{"formula": "amorphous Si3N4 with 4.3 NH2 and 4.3 NH per nm²", "case": "reaction [C2H3O2]* + Mo(cht)(CO)3 → [C2H3O2]Mo(cht)(CO)2* + CO (Mo(cht)(CO)3 = tricarbonyl(cycloheptatriene)molybdenum) at a full inhibitor layer of acetic acid (bound by AcOH + NH2* → C2H3O2* + NH3; 4.3 per nm²), less one molecule per cell,, 1.16 nm² cell", "xc": "ωB97M-V//r²SCAN+rVV10", "remark": "not checked against measurements; its edge-sharing tetrahedra may be unusually reactive; one patch of a glass that a learned potential made; the slab has a lower form", "reaction energy from the separated reactants to the adsorbed products [eV]": -0.18}
{"formula": "the reaction Mo((CH3)3CNH)(NH)* → Mo(NH)* + (CH3)3CNH* on Mo/N-terminated β-Mo2N(001)", "xc": "optB88-vdW//rev-vdW-DF2", "remark": "this method puts whole depositions too far uphill; the program warned about an electronic state", "reaction energy at infinite separation of the adsorbed species [eV]": 1.03}
{"formula": "amorphous Ta2O5 with 4.7 OH/nm²", "case": "reaction [C5H7O2]* + Ru(tmm)(CO)3 → [C5H7O2]Ru(tmm)(CO)2* + CO (Ru(tmm)(CO)3 = tricarbonyl(trimethylenemethane)ruthenium) at a full inhibitor layer of acetylacetone (enol) (bound by Hacac + OH* → C5H7O2* + H2O; 3.1 per nm²), 1.27 nm² cell", "xc": "optB88-vdW//r²SCAN+rVV10", "remark": "not checked against measurements; one patch of a glass that a learned potential made; the slab has a lower form", "reaction energy from the separated reactants to the adsorbed products [eV]": 0.92, "reaction energy including product desorption, relative to the separated reactants [eV]": 0.93}
{"formula": "SiHCl3* → SiHCl2* + Cl* on W(110)", "xc": "r²SCAN+rVV10//rev-vdW-DF2", "remark": "not checked against measurements", "reaction energy at infinite separation of the adsorbed species [eV]": -3.08}
{"formula": "CH3C(C)C(CH3)CO* + O* → CH2C(C)C(CH3)CO* + OH* step on the (10-15) surface of Ru", "xc": "rev-vdW-DF2", "remark": "not checked against measurements", "reaction energy at infinite separation of the adsorbed species [eV]": -0.17}
{"formula": "Si2N2O (amorphous)", "case": "reaction Si-N + HBr → Si-Br + H-N of one molecule with one Si-N bond, at one 1.75 Å bond picked as typical, with the attacked Si bonded to 2 O and 2 N, and the leaving N to 3 Si at angles of 131° and 132° to the bond", "xc": "PBE0-D3(BJ) on r²SCAN+rVV10 geometries", "remark": "the same calculation in r2SCAN+rVV10 missed its lab check on reaction energies; a learned potential made the glass", "reaction energy ΔE referenced to the isolated molecule and the bare glass, negative if favorable [eV]": 1.55}
{"formula": "Hf2Si2O5N2 (amorphous)", "case": "reaction Hf-N + NH3 → Hf-NH2 + H-N of one molecule with one Hf-N bond, lowest found in a search over such bonds", "xc": "rev-vdW-DF2 on r²SCAN+rVV10 geometries", "remark": "the same calculation in r2SCAN+rVV10 missed its lab check on reaction energies; a learned potential made the glass; the search is unsure in glasses with a metal; the attacked bond doesn't fully break", "reaction energy ΔE referenced to the isolated molecule and the bare glass, negative if favorable [eV]": -1.32}
{"formula": "amorphous Al2O3 with 7.2 OH/nm²", "case": "reaction CoCp(CO)2 → Co(CO)2* + C5H5* (CoCp(CO)2 = dicarbonyl(cyclopentadienyl)cobalt), 1.11 nm² cell", "xc": "rev-vdW-DF2//r²SCAN+rVV10", "remark": "not checked against measurements; one patch of a glass that a learned potential made; other bonds change too; the product is barely a minimum; the slab has a lower form", "reaction energy from the separated reactants to the adsorbed products [eV]": 1.53}
{"formula": "the reaction cyclo[CCH(O)CH2CH2CCHCH2CH2]* + O* → cyclo[CCH(O)CH2CH2CCHCH2CH]* + OH* on Ir(111)", "xc": "optB88-vdW//rev-vdW-DF2", "remark": "not checked against measurements", "reaction energy at infinite separation of the adsorbed species [eV]": -0.33}
{"formula": "amorphous SiO2 with 4.1 OH/nm²", "case": "reaction O-H* + Ru(EtCp)2 → O-Ru(EtCp)* + EtCpH (Ru(EtCp)2 = bis(ethylcyclopentadienyl)ruthenium) at a full inhibitor layer of CF3COOH (bound by CF3COOH + OH* → C2O2F3* + H2O; 3.4 per nm²), less one molecule per cell,, 1.45 nm² cell", "xc": "r²SCAN+rVV10", "remark": "not checked against measurements; one patch of a glass that a learned potential made; the slab has a lower form", "reaction energy from the separated reactants to the adsorbed products [eV]": 1.05}
{"formula": "HI* + Cl* → HCl* + I* on Mo(110)", "xc": "r²SCAN+rVV10//rev-vdW-DF2", "remark": "not checked against measurements", "reaction energy at infinite separation of the adsorbed species [eV]": 0.02}
{"formula": "elementary step CH3C(CH)NH2* → CH3C(CH)NH* + H* at the Al/Ni-terminated (110) surface of NiAl", "xc": "optB88-vdW//rev-vdW-DF2", "remark": "not checked against measurements", "reaction energy at infinite separation of the adsorbed species [eV]": -0.36}